First-principles data

β-Si3N4(10-10) functionalized with NH2 at 4.5/nm² and NH at 4.5/nm², band of the antisymmetric N-H stretch of hydrogen-bonded NH2 bonded to Si (6 modes per cell) at the reacting site before the step N-H* + HfCl4 → N-HfCl3* + HCl, 1.3 nm² supercell / DFT (PBEsol) (remark: not checked against measurements; rough, from few k-points) / infrared band strength per cell, summed over the two in-plane axes: 180 km/mol